Simulation summary

| crystal | space group | theory | theoretical density [g/cm^3] | mean nearest-neighbour (NN) spacing [Å] | a [Å] | unit-cell parameter c [Å] | average distance from the Al site to the atoms in its nearest-neighbour shell [Å] |
|---|---|---|---|---|---|---|---|
| Al$_{6}$O | R$\bar{3}$m | DFT (r2SCAN) | 1.961 | 2.122 | 7.373 | 19.20 | 2.542 |